According to MS2, an iridium substitutional on silver (Ir_Ag) in orthorhombic Cu₂AgPS₄ in Pmn2₁ (1 out of 4) has a net spin magnetisation per cell of 2 Bohr magnetons and a largest atomic spin magnetic moment of 0.902 Bohr magnetons. According to PBEsol, an antimony substitutional on silicon (Sb_Si) in high-pressure clinoenstatite (magnesium metasilicate) (1 out of 12) has a net spin magnetisation per cell of 1 Bohr magnetons and a largest atomic spin magnetic moment of 0.201 Bohr magnetons. At the mTASK level, a phosphorus substitutional on sulfur (P_S) (site 2 of 3) in trigonal Al₂Ga₆Se₅S₃ in P3m1 (1 out of 9) shows a net spin magnetisation per cell of 1 Bohr magnetons and a largest atomic spin magnetic moment of 0.301 Bohr magnetons. According to HISS, the neutral cobalt vacancy (V_Co) in monoclinic strontium cobalt tungstate in P2₁/c (supercell size: 40 atoms) (remark: doubtful: the result may owe much to the strain of another method's geometry) has a net spin magnetisation per cell of 7 Bohr magnetons and a largest atomic spin magnetic moment of 3.026 Bohr magnetons. At the RS-DDH level, an antimony substitutional on tellurium (Sb_Te) in hexagonal Na₃TeH in P6₃/mmc (1 out of 6) shows a net spin magnetisation per cell of 1 Bohr magnetons and a largest atomic spin magnetic moment of 0.431 Bohr magnetons. According to r²SCAN, a gadolinium substitutional on barium (Gd_Ba) in cubic barium stannate (25% Gd-doped) (remark: doubtful) has a net spin magnetisation per cell of 6.844 Bohr magnetons and a largest atomic spin magnetic moment of 6.958 Bohr magnetons. According to r²SCAN, the neutral phosphorus vacancy (V_P) (site 2 of 2) in orthorhombic Rb₂P₃ in Fmmm (supercell size: 30 atoms) has a net spin magnetisation per cell of 1 Bohr magnetons and a largest atomic spin magnetic moment of 0.199 Bohr magnetons. At the PBEsol level, a neutral Ba vacancy (next to 3 O and 3 S) in Ba3OS2 in P-3m1 (24-atom cell) shows a net spin magnetisation per cell of 1.957 Bohr magnetons and a largest atomic spin magnetic moment of 0.157 Bohr magnetons. According to r²SCAN, the neutral scandium vacancy (V_Sc) in rhombohedral ScInO₃ in R3m (supercell size: 35 atoms) has a net spin magnetisation per cell of 3.001 Bohr magnetons and a largest atomic spin magnetic moment of 0.654 Bohr magnetons. According to MS1, a phosphorus substitutional on selenium (P_Se) in tetragonal Mn₂Sr₂OSe₂F₂ in I4/mmm (1 out of 8) (remark: doubtful) has a net spin magnetisation per cell of 0.048 Bohr magnetons and a largest atomic spin magnetic moment of 4.308 Bohr magnetons. At the PBEsol level, Cl substituting for O (6-fold site) in Ba3SrNb2O9 in P-3m1 (1 in 18) (remark: doubtful) shows a net spin magnetisation per cell of 0.376 Bohr magnetons and a largest atomic spin magnetic moment of 0.076 Bohr magnetons. According to N12, a platinum substitutional on copper (Pt_Cu) in chalcopyrite-type CuPN₂ (1 out of 8) has a net spin magnetisation per cell of 0.999 Bohr magnetons and a largest atomic spin magnetic moment of 0.530 Bohr magnetons. According to r²SCAN, a carbon substitutional on nitrogen (C_N) (3-fold site) in orthorhombic Hf₃N₂O₃ in Cmc2₁ (1 out of 8) has a net spin magnetisation per cell of 1 Bohr magnetons and a largest atomic spin magnetic moment of 0.488 Bohr magnetons. According to PBEsol, a neutral Ru vacancy (next to 12 Ru) in Ru3Co in P-6m2 (36-atom cell) (remark: doubtful) has a net spin magnetisation per cell of 10.95 Bohr magnetons. At the r²SCAN level, a neutral Cd interstitial in Cd5ZnS3Te3 in Cm (36-atom cell) (remark: doubtful) shows a net spin magnetisation per cell of 0.250 Bohr magnetons and a largest atomic spin magnetic moment of 0.061 Bohr magnetons. At the PBEsol level, Re substituting for Ta in TaCo2 in Fd-3m (1 in 8) (remark: doubtful) shows a net spin magnetisation per cell of 4.575 Bohr magnetons. At the LDA level, a selenium substitutional on gallium (Se_Ga) in chalcopyrite copper gallium sulfide (10% Se-doped) shows a net spin magnetisation per cell of 1 Bohr magnetons and a largest atomic spin magnetic moment of 0.266 Bohr magnetons. According to PBEsol, a molybdenum substitutional on rhenium (Mo_Re) in orthorhombic ReLi₅N₄ in Pmmn (1 out of 4) has a net spin magnetisation per cell of 0.996 Bohr magnetons and a largest atomic spin magnetic moment of 0.168 Bohr magnetons. At the r²SCAN level, a strontium substitutional on potassium (Sr_K) in rhombohedral K₂B₂ZrO₆ in R3̄m (1 out of 8) shows a net spin magnetisation per cell of 0.938 Bohr magnetons and a largest atomic spin magnetic moment of 0.334 Bohr magnetons. At the mBEEF level, the neutral carbon vacancy (V_C) in monoclinic HfCrCN in Cm (supercell size: 32 atoms) (remark: doubtful) shows a net spin magnetisation per cell of 0.250 Bohr magnetons and a largest atomic spin magnetic moment of 3.016 Bohr magnetons. At the r²SCAN level, the neutral copper vacancy (V_Cu) in monoclinic W₂GaCuO₈ in C2/c (supercell size: 48 atoms) shows a net spin magnetisation per cell of 1 Bohr magnetons and a largest atomic spin magnetic moment of 0.323 Bohr magnetons. According to PBEsol, neutral cadmium on the tellurium site (Cd_Te) in trigonal Cd₃S₂Te in P3m1 (supercell size: 24 atoms) (remark: doubtful) has a net spin magnetisation per cell of 0.121 Bohr magnetons and a largest atomic spin magnetic moment of 0.009 Bohr magnetons. According to PBEsol, the neutral hydrogen vacancy (V_H) in cubic CsB₃H₃ in Fm3̄m (supercell size: 28 atoms) has a net spin magnetisation per cell of 0.999 Bohr magnetons and a largest atomic spin magnetic moment of 0.352 Bohr magnetons. At the LDA level, a germanium substitutional on gallium (Ge_Ga) in tetragonal gallium niobate in I4̄ (1 out of 4) shows a net spin magnetisation per cell of 1 Bohr magnetons and a largest atomic spin magnetic moment of 0.205 Bohr magnetons. According to r²SCAN, an arsenic substitutional on sulfur (As_S) (site 1 of 4) in trigonal Zn₅HgS₄Se₂ in P3m1 (1 out of 16) (remark: doubtful: the moment doesn't fit the electron count, so bands are partly filled on this k-mesh) has a net spin magnetisation per cell of 0.556 Bohr magnetons and a largest atomic spin magnetic moment of 0.128 Bohr magnetons. According to vdW-DF-cx, neutral interstitial fluorine (Fᵢ) in monoclinic TiHfSr₂O₆ in C2/m (supercell size: 30 atoms) has a net spin magnetisation per cell of 1 Bohr magnetons and a largest atomic spin magnetic moment of 0.456 Bohr magnetons. At the PBEsol level, P substituting for O (site 1 of 2) in MgAl2TiO6 in R3 (1 in 24) shows a net spin magnetisation per cell of 1 Bohr magnetons and a largest atomic spin magnetic moment of 0.377 Bohr magnetons. According to r²SCAN, a nitrogen substitutional on oxygen (N_O) (site 2 of 3) in weberite strontium pyroantimonate (1 out of 28) has a net spin magnetisation per cell of 1 Bohr magnetons and a largest atomic spin magnetic moment of 0.720 Bohr magnetons. According to optPBE-vdW, a neutral Bi vacancy (4-fold site) in CsMg4Bi3 in P4/mmm (32-atom cell) has a net spin magnetisation per cell of 0.999 Bohr magnetons and a largest atomic spin magnetic moment of 0.048 Bohr magnetons. According to r2SCAN+rVV10, neutral phosphorus on the zinc site (P_Zn) in hexagonal Zn₂AgCa₂P₃ in P6₃/mmc (supercell size: 48 atoms) (remark: doubtful) has a net spin magnetisation per cell of 0.389 Bohr magnetons and a largest atomic spin magnetic moment of 0.104 Bohr magnetons. According to PBEsol, Ge substituting for As in YFe4As2 in P42/mnm (1 in 8) (remark: doubtful) has a net spin magnetisation per cell of 10.85 Bohr magnetons. At the LDA level, a neutral Ba vacancy in Ba2ScBiO6 in R-3 (30-atom cell) (remark: doubtful: the moment doesn't fit the electron count, so bands are partly filled on this k-mesh) shows a net spin magnetisation per cell of 1.337 Bohr magnetons and a largest atomic spin magnetic moment of 0.241 Bohr magnetons.